At the r²SCAN on r²SCAN+rVV10 geometries level, a surface Ru atom (bonded to 9 Ru, and to N and Si of the adsorbate; level with the adsorbate-free surface's top heavy atom) beside reacted trisilylamine (split into H6NSi3 (on Ru) and 3 × H (on Ru)) on adsorbate-free Ru (0001) facet (adsorption density 0.99 nm⁻²) (remark: other products may be lower) shows a ground-state Bader charge of Ru of 0.10 e and a net Bader charge of the core-ionized ruthenium atom, core-hole charge included of -0.20 e.